optB86b-vdW gives barium strontium cobalt phosphide (BaSrCo₄P₈) in No. 123 ((001)-plane biaxial strain: +3%) (remark: doubtful) an elastic strain energy of 18.26 meV atom⁻¹. PET-OMat-S (machine-learned potential) gives AlGaTe2 in P4/nmm (-0.5% biaxial strain in the (001) plane) an elastic strain energy of 0.294 meV atom⁻¹ and a mean in-plane normal stress in the tension-positive convention of -0.372 GPa. DFT-r2SCAN predicts that Pb₄Sn₂S₃Se₃ in No. 8 ((100)-plane biaxial strain: -1.5%) has an elastic strain energy of 1.888 meV atom⁻¹ and a mean in-plane normal stress in the tension-positive convention of -0.639 GPa. DFT-PBEsol predicts that CuNb13O33 in C2/m (+1.5% biaxial strain in the (100) plane) has an elastic strain energy of 5.464 meV atom⁻¹ and a mean in-plane normal stress in the tension-positive convention of 4.090 GPa.